DFT results

formula  space group  method  remark  result  expt.
Hf2FeCo2Si  Cmcm  r2SCAN  the magnetic order is undecided  largest atomic moment 2.30 μB; magnetisation 0.36 T; size of the spin polarisation at Fermi level 7 %; lead of parallel spins over the best other order 1.4 meV per magnetic atom  -
AuInP2S6  #163  r2SCAN+rVV10  -  net moment 0.0 μB per atom  -
RbNiSnO4  #11  r2SCAN  -  density 5.09 g/cm³; energy above competing phases 38 meV/atom; cohesive energy 4.41 eV/atom  -
Na4ZnO3  P-1  HSE06  -  calculated band gap 3.0 eV  -
orthorhombic LuAP  -  r2SCAN, quasi-harmonic to first order  -  mean linear thermal expansion at 300 K by r2SCAN 7.1 10⁻⁶/K; mean linear thermal expansion from 300 to 1000 K by r2SCAN 8.7 10⁻⁶/K; mean Grüneisen parameter at 300 K by r2SCAN 1.52; thermal pressure coefficient at 300 K by r2SCAN 4.56 MPa/K  -
Cs2TiAl2As4  #132  r2SCAN+rVV10  -  energy of formation -0.8 eV per atom  -
USeS  #62  PBE  -  density 8.94 g/cm³; energy above competing phases -34 meV/atom; cohesive energy 5.29 eV/atom; states at Fermi level 2.30 per eV per atom  -
BaNd2ZnS5  #140  r2SCANh  -  energy of formation -2.2 eV per atom  -
Na2FeO3  Fdd2  r2SCAN+U  -  density 3.92 g/cm³  -
La3Ce4Th4  I4/mmm  r2SCAN  -  energy of formation 0.1 eV per atom  -
RuOCl2  #71  r2SCAN+rVV10  -  largest atomic moment 0.56 μB; magnetisation 0.00 T; lead of parallel spins over the best other order -59 meV per magnetic atom  -
CeCu3Al6  #187  PBE  -  net moment 0.1 μB per atom  -
La3YTe6  #167  HSE06  -  calculated least direct gap 1.49 eV  -
K2NbI4F2  I4/mmm  r2SCAN+rVV10  -  volume 33 Å³ per atom  -
Li2H4S3  C2  r2SCAN  -  volume 16 Å³ per atom  -
Li4Mo3O8  #160  PBE  -  volume 10 Å³ per atom  -
Na3Bi  P63/mmc  r2SCAN+rVV10  -  density 4.13 g/cm³; energy above competing phases 112 meV/atom; cohesive energy 1.87 eV/atom  density = 3.7 g/cm³
ReNi2Ir  #59  r2SCAN  -  volume 12 Å³ per atom  -
Li2MoNF5  #2  r2SCAN  -  volume 13 Å³ per atom  -
CsNbMoTcS3  #11  r2SCAN+rVV10  -  energy of formation -1.1 eV per atom  -
VCr2Si6  I4/mmm  r2SCAN  -  energy of formation -0.3 eV per atom  -
Mo4SiP3  #187  r2SCAN  -  density 7.20 g/cm³; energy above competing phases 35 meV/atom; cohesive energy 5.27 eV/atom; states at Fermi level 0.47 per eV per atom  -
Ti3ZnSb2(001) surface  #115  r2SCAN  -  surface energy 0.8 J/m²  -
GaSiSe  R-3m  HSE06  -  calculated least direct gap 1.93 eV  -
RbAuS  #62  r2SCAN+rVV10  -  bulk modulus 12 GPa  -
CaMnNi2P2  P-3m1  PBEsol  -  largest atomic moment 3.03 μB; magnetisation 0.47 T; size of the spin polarisation at Fermi level 10 %; lead of parallel spins over the best other order 7 meV per magnetic atom  -
Sr2Pd3Si5  Ibam  r2SCAN  -  density 5.77 g/cm³; energy above competing phases -10 meV/atom; cohesive energy 4.58 eV/atom; states at Fermi level 0.33 per eV per atom  -
SnICl  Pmn21  r2SCAN+rVV10  -  calculated band gap 2.7 eV  -
rubidium lead tribromide (RbPbBr3)  #62  PBE  -  net moment 0.0 μB per atom  -
SrLu2PtO5  #90  r2SCAN+rVV10  -  volume 13 Å³ per atom  -
chromium(III) arsenate (CrAsO4)  #109  PBE+U  -  lead of the best altermagnetic order over the best other 2.9 meV per magnetic atom; mean altermagnetic splitting 0.083 eV; largest altermagnetic splitting 0.51 eV  -
KGdSiTe4  #62  r2SCAN  -  density 4.58 g/cm³; energy above competing phases 89 meV/atom; cohesive energy 3.56 eV/atom  -